Calculated properties

| Crystal | Symmetry | System | Functional | Remark | Result |
|---|---|---|---|---|---|
| Ba2TiSnO6 | P4/mmm | biaxial ε∥ = -2%, (001) plane | DFT (PBE) | - | E_strain 11.12 meV per atom; average in-plane stress (σxx + σyy)/2 (tensile > 0) -6.569 GPa |
| perovskite rubidium manganese fluoride | - | biaxial ε∥ = +1%, (001) plane | AM05 | doubtful | direction-averaged hole mass mh (harmonic mean) 2.910 m0 |